O9 Re2 Sn1 (C2/c, no. 15) by HSE06, on the structure from r²SCAN, of the electrons alone, at long wavelengths -> refractive index in HSE06 1.745, birefringence in HSE06 0.044
Ba2 S6 Ti1 Zr1 (I4/m, no. 87) by HSE06, on the structure from r²SCAN+rVV10, of the electrons alone -> refractive index in HSE06 3.092, birefringence in HSE06 0.033
Ca2V2O7 (C2/m) by HSE06, on the structure from r²SCAN, of the electrons alone, at long wavelengths -> refractive index in HSE06 1.816, birefringence in HSE06 0.061
avogadrite (KBF4) (Pnma) by HSE06, on the structure from r²SCAN+rVV10, of the electrons alone, at long wavelengths -> refractive index in HSE06 1.349, birefringence in HSE06 0.002; vs experimental value: refractive index = 1.3 (avogadrite, at 589 nm), size of the birefringence = 0.001
gamma-Na<sub>2</sub>BeF<sub>4</sub> (Pnma, no. 62) by HSE06, on the structure from r²SCAN+rVV10, of the electrons alone, at long wavelengths -> refractive index in HSE06 1.311, birefringence in HSE06 0.006
Li1 Mo1 O4 Tl1 (R3, no. 146) by HSE06, on the structure from r²SCAN, of the electrons alone -> refractive index in HSE06 1.768, birefringence in HSE06 0.028
Na3 O4 P1 (Pnma, no. 62) by HSE06, on the structure from r²SCAN, of the electrons alone, at long wavelengths -> refractive index in HSE06 1.500, birefringence in HSE06 0.004; vs experimental value: Na3 O4 P1 (P-421c): refractive index = 1.508 (at 589 nm, greatest principal value)
Li1 Na2 Sb1 Se3 (P2<sub>1</sub>3, no. 198) by HSE06, on the structure from r²SCAN+rVV10, of the electrons alone, at long wavelengths -> refractive index in HSE06 2.407, birefringence in HSE06 0.000
N6 Sr1 (R-3m, no. 166) by HSE06, on the structure from r²SCAN, of the electrons alone, at long wavelengths -> refractive index in HSE06 1.645, birefringence in HSE06 0.526
C2 N2 S2 Sr1 (C2/m, no. 12) by HSE06, on the structure from r²SCAN+rVV10, of the electrons alone, at long wavelengths -> refractive index in HSE06 1.794, birefringence in HSE06 0.494
ScBr2O4(ClO2) (C2) by HSE06, on the structure from LDA, of the electrons alone, at long wavelengths -> refractive index in HSE06 1.634, birefringence in HSE06 0.253
Ag2 P2 Th1 (P-3m1, no. 164) by HSE06, on the structure from r²SCAN, of the electrons alone -> refractive index in HSE06 3.674, birefringence in HSE06 0.117
Li1 Pt1 Tl1 Zr1 (F-43m, no. 216) by HSE06, on the structure from r²SCAN+rVV10, of the electrons alone, at long wavelengths -> refractive index in HSE06 4.124, birefringence in HSE06 0.000
KScTe2 (R-3m) by HSE06, on the structure from r²SCAN, of the electrons alone, at long wavelengths -> refractive index in HSE06 2.541, birefringence in HSE06 0.491
Cs2 Li1 O4 V1 (Cmc2<sub>1</sub>, no. 36) by HSE06, on the structure from r²SCAN+rVV10, of the electrons alone, at long wavelengths -> refractive index in HSE06 1.709, birefringence in HSE06 0.017
Cs3Sc3Hf2S10 (Cm) by HSE06, on the structure from r²SCAN+rVV10, of the electrons alone, at long wavelengths -> refractive index in HSE06 2.186, birefringence in HSE06 0.384
B3 Cl1 Na4 O12 Si3 (P-43n, no. 218) by HSE06, on the structure from r²SCAN+rVV10, of the electrons alone, at long wavelengths -> refractive index in HSE06 1.519, birefringence in HSE06 0.000
F7 Ge1 Lu1 (P2<sub>1</sub>, no. 4) by HSE06, on the structure from r²SCAN, of the electrons alone, at long wavelengths -> refractive index in HSE06 1.468, birefringence in HSE06 0.009
RbSc(SO4)2 (C2/m) by HSE06, on the structure from r²SCAN+rVV10, of the electrons alone, at long wavelengths -> refractive index in HSE06 1.557, birefringence in HSE06 0.042; vs experimental value: RbSc(SO4)2 (phase not stated): refractive index = 1.549 (single crystal, at 589 nm, least principal value)
Ra2MgF6 (Fm-3m) by HSE06, on the structure from r²SCAN, of the electrons alone, at long wavelengths -> refractive index in HSE06 1.540, birefringence in HSE06 0.000